DFT results

ωB97X-D3(BJ) predicts that gaseous AsMe2(OiPr)⁻ (doublet, anion of: isopropoxydimethylarsine) (remark: the ion is at best metastable) has an As Hirshfeld charge of -0.05 e, a Hirshfeld charge q(CH3) of each methyl ligand of -0.17 e, a Hirshfeld charge of the isopropoxy group of -0.61 e, an integrated spin density on the As atom (Hirshfeld partitioning) of 0.68, a Hirshfeld spin population ρ_spin of each coordinated methyl group of 0.06 and a Hirshfeld spin on the isopropoxo ligand of 0.21.